Simulation summary

When the (0001) surface of Sc5Hg2B8 (space group R-3m) is calculated with DFT-r2SCAN, the meta-GGA (r2SCAN) adsorption energy for *O is 1.63 eV.
We ran DFT-r2SCAN on the monoclinic LiRh2O4(001) surface (space group P2/m, No. 10) and found that its meta-GGA (r2SCAN) adsorption energy for *O is 3.62 eV.
We ran DFT-r2SCAN on the (001) surface of Ni3Cu6Ag2Au2Al6 (space group I4/mmm) and found that its meta-GGA (r2SCAN) adsorption energy for *O is 1.54 eV.
We ran DFT-r2SCAN on the monoclinic Co2NiPt3(001) surface (space group C2/m, No. 12) (slab: large) and found that its meta-GGA (r2SCAN) adsorption energy for *O is 1.43 eV.
When the cubic Zr2Ir6B(111) surface (space group Fm-3m, No. 225) is calculated with DFT-r2SCAN, the meta-GGA (r2SCAN) adsorption energy for *O is -0.51 eV, the meta-GGA (r2SCAN) adsorption energy for *N is -0.22 eV and the E_ads(N) − E_ads(O) (r2SCAN) is 0.29 eV.
We ran DFT-r2SCAN on the rhombohedral Pd2CuAg(0001) surface (space group R-3m, No. 166) and found that its meta-GGA (r2SCAN) adsorption energy for *O is 1.36 eV, its E_ads of OH (r2SCAN) is 0.62 eV and its difference in adsorption energy (O minus OH) at the r2SCAN level is 0.74 eV.
When the cubic AgTe3(100) surface (space group Im-3m, No. 229) (slab: large) is calculated with DFT-r2SCAN, the meta-GGA (r2SCAN) adsorption energy for *O is 2.13 eV, the E_ads of OH (r2SCAN) is 1.07 eV and the difference in adsorption energy (O minus OH) at the r2SCAN level is 1.06 eV.
We ran DFT-r2SCAN on the monoclinic Ca2Ta3N6(001) surface (space group C2/m, No. 12) (slab: large) and found that its meta-GGA (r2SCAN) adsorption energy for *O is -1.75 eV.
When the monoclinic Co5Ni2Pt5(010) surface (space group P2_1/m, No. 11) is calculated with DFT-r2SCAN, the meta-GGA (r2SCAN) adsorption energy for *O is 0.73 eV.
When the (131) surface of Ni2Pt (space group Cmcm) is calculated with DFT-r2SCAN, the meta-GGA (r2SCAN) adsorption energy for *O is 0.23 eV.
We ran DFT-r2SCAN on the orthorhombic Cu3SeBr2(010) surface (space group Imm2, No. 44) (slab: large) and found that its meta-GGA (r2SCAN) adsorption energy for *O is 2.17 eV, its E_ads of OOH (r2SCAN) is 4.30 eV and its difference in adsorption energy (O minus OOH) at the r2SCAN level is -2.13 eV.
When the rhombohedral Sc2GeTe(10-14) surface (space group R-3m, No. 166) (slab: large) is calculated with DFT-r2SCAN, the meta-GGA (r2SCAN) adsorption energy for *O is -0.94 eV.
We ran DFT-r2SCAN on the monoclinic Co4NiPt4(001) surface (space group C2/m, No. 12) (slab: large) and found that its meta-GGA (r2SCAN) adsorption energy for *O is 1.26 eV.
We ran DFT-r2SCAN on the (10-11) surface of Sc2Fe3Ir (space group R-3m) and found that its meta-GGA (r2SCAN) adsorption energy for *O is -2.14 eV, its meta-GGA (r2SCAN) adsorption energy for *N is -1.42 eV and its E_ads(N) − E_ads(O) (r2SCAN) is 0.72 eV.
We ran DFT-r2SCAN on the (0001) surface of CoRu7 (space group P-6m2) and found that its meta-GGA (r2SCAN) adsorption energy for *O is -0.81 eV, its meta-GGA (r2SCAN) adsorption energy for *C is 1.16 eV and its E_ads(C) − E_ads(O) (r2SCAN) is 1.97 eV.
When hexagonal CaNi3ZnC (space group P6/mmm, No. 191) is calculated with DFT-r2SCAN (remark: −1.70 eV and −1.60 eV on other faces), the meta-GGA (r2SCAN) adsorption energy for *O is -1.23 eV.
When the monoclinic CoNi3Pt2(001) surface (space group P2/m, No. 10) (slab: large) is calculated with DFT-r2SCAN, the meta-GGA (r2SCAN) adsorption energy for *O is 1.01 eV.
We ran DFT-r2SCAN on the orthorhombic PtAg2(001) surface (space group Cmcm, No. 63) (slab: large) and found that its meta-GGA (r2SCAN) adsorption energy for *O is 1.25 eV, its E_ads of OH (r2SCAN) is 0.58 eV and its difference in adsorption energy (O minus OH) at the r2SCAN level is 0.67 eV.
We ran DFT-r2SCAN on the (103) surface of Mn2FeOs2Ir (space group P4/mmm) and found that its meta-GGA (r2SCAN) adsorption energy for *O is -0.90 eV, its meta-GGA (r2SCAN) adsorption energy for *N is -1.39 eV and its E_ads(N) − E_ads(O) (r2SCAN) is -0.50 eV.
We ran DFT-r2SCAN on the (010) surface of TlCoRhO4 (space group Pmmn) and found that its meta-GGA (r2SCAN) adsorption energy for *O is 3.61 eV.
When the (0001) surface of Ni3AsTe2 (space group P63/mmc) (slab: large) is calculated with DFT-r2SCAN, the meta-GGA (r2SCAN) adsorption energy for *O is 1.69 eV, the E_ads of OH (r2SCAN) is 1.12 eV and the difference in adsorption energy (O minus OH) at the r2SCAN level is 0.57 eV.
When the tetragonal Ag2TiAl(001) surface (space group P4mm, No. 99) (slab: large) is calculated with DFT-r2SCAN, the meta-GGA (r2SCAN) adsorption energy for *O is 0.88 eV.
When orthorhombic Hg5Ga16Ge3As24 (space group Pmm2, No. 25) (slab: large) is calculated with DFT-r2SCAN (remark: +0.23 eV on another face), the meta-GGA (r2SCAN) adsorption energy for *O is 0.57 eV.
We ran DFT-r2SCAN on the monoclinic Co3Pt(100) surface (space group P2/c, No. 13) (slab: large) and found that its meta-GGA (r2SCAN) adsorption energy for *O is 0.67 eV.
We ran DFT-r2SCAN on the (100) surface of spinel CoCr2O4 (space group Fd-3m) and found that its meta-GGA (r2SCAN) adsorption energy for *O is 0.88 eV, its E_ads of CO (r2SCAN) is -1.65 eV and its difference in adsorption energy (O minus CO) at the r2SCAN level is 2.53 eV.
We ran DFT-r2SCAN on the monoclinic Co2Zn(001) surface (space group P2_1/m, No. 11) (slab: large) and found that its meta-GGA (r2SCAN) adsorption energy for *O is 0.20 eV.
When the monoclinic Pt3AuHgIn(001) surface (space group C2/m, No. 12) (slab: large) is calculated with DFT-r2SCAN, the meta-GGA (r2SCAN) adsorption energy for *O is 2.38 eV, the E_ads of OOH (r2SCAN) is 4.26 eV and the difference in adsorption energy (O minus OOH) at the r2SCAN level is -1.88 eV.
When the (121) surface of Fe2Pd2Pt (space group P4/m) (slab: large) is calculated with DFT-r2SCAN, the meta-GGA (r2SCAN) adsorption energy for *O is -0.29 eV.
When the tetragonal TiCuAg2(001) surface (space group P4/nmm, No. 129) is calculated with DFT-r2SCAN, the meta-GGA (r2SCAN) adsorption energy for *O is 1.42 eV.
When tetragonal Mo2GeB2 (space group P4/mbm, No. 127) (slab: large) is calculated with DFT-r2SCAN (remark: −1.20 eV on another face), the meta-GGA (r2SCAN) adsorption energy for *O is -0.93 eV.
We ran DFT-r2SCAN on the tetragonal CoPd2(001) surface (space group I4/mmm, No. 139) (slab: large) and found that its meta-GGA (r2SCAN) adsorption energy for *O is 1.49 eV.
We ran DFT-r2SCAN on the tetragonal Sc13Zr2N16(100) surface (space group I4/mmm, No. 139) (slab: large) and found that its meta-GGA (r2SCAN) adsorption energy for *O is 0.52 eV.